First-principles data

SrBi2Ta2O9 (Cmc21), holes | r²SCAN+SOC | peak thermoelectric power factor per relaxation time at 300 K 17 ×10¹⁰ W/(m K² s) | peak thermoelectric power factor per relaxation time at 600 K 29 ×10¹⁰ W/(m K² s) | peak thermoelectric power factor per relaxation time at 900 K 36 ×10¹⁰ W/(m K² s)